Calculated properties

## hexagonal LiAgGa (No. 194)
r²SCAN results
electrical resistivity of a square nanowire 8 nm wide at 300 K (r2SCAN, with any SOC correction): 22.2 μΩ-cm
Drude relaxation time at 300 K (r2SCAN, with any spin-orbit correction): 7.5 fs
phonon-limited resistivity at 77 K from the Ziman formula (r2SCAN, including any spin-orbit correction): 2.48 μΩ-cm
Drude plasma energy at the r2SCAN level, with any correction for the spin-orbit interaction: 7.34 eV
relative increase in electron-phonon resistivity with temperature at 300 K in r²SCAN (spin-orbit correction included, if any): 0.351 % per K
r2SCAN electrical resistivity anisotropy ratio (max/min, including any SOC correction): 1.17